Computed values

formula & symmetry & functional & result \\
\hline
CeThN2Te & P3m1 & r2SCAN meta-GGA & volumetric mass density 8.25 g/cm3; decomposition energy (negative if stable) 87 meV per atom; cohesive energy 6.20 eV atom⁻¹ \\
Cr$_{6}$IrSi & Pm$\bar{3}$ & r2SCAN meta-GGA & volumetric mass density 8.52 g/cm3; decomposition energy (negative if stable) 160 meV per atom; cohesive energy 4.17 eV atom⁻¹; density of states at the Fermi level 0.59 per eV per atom \\